Task: estimate the SevenNet-l3i5+D3(BJ) (machine-learned potential) result for NaAlZr2O6 [Pmm2] (remark: without LO-TO splitting).
Answer: highest Γ-point phonon frequency 758 1/cm

Task: estimate the PET-OMat-S (machine-learned potential) result for Fe6Cu3PdMn2 [P4/mmm] (remark: without LO-TO splitting).
Answer: highest Γ-point phonon frequency 248 1/cm

Q: What does GGA-PBEsol give for FePtSi [P63/mmc] (remark: without LO-TO splitting)?
A: The highest Γ-point phonon frequency is 344 1/cm.

Task: estimate the SevenNet-0 (machine-learned potential) result for MgTiPd4 [Cmmm] (remark: doubtful: it relaxed to a cell whose proportions differ from the given one's by over 8%; without LO-TO splitting).
Answer: highest Γ-point phonon frequency 249 1/cm

Q: What does SevenNet-l3i5 (machine-learned potential) give for Cs2La2SSe3 [P3m1] (remark: without LO-TO splitting)?
A: The highest Γ-point phonon frequency is 202 1/cm.

Task: estimate the SevenNet-0 (machine-learned potential) result for InAl5NAs5 [P3m1] (remark: without LO-TO splitting).
Answer: highest Γ-point phonon frequency 508 1/cm

Q: What does HSE06 give for NbRuN [P4/nmm] (remark: without LO-TO splitting)?
A: The highest Γ-point phonon frequency is 644 1/cm.

Task: estimate the SevenNet-l3i5 (machine-learned potential) result for PtNi2Pb4 [R-3m] (remark: without LO-TO splitting).
Answer: highest Γ-point phonon frequency 163 1/cm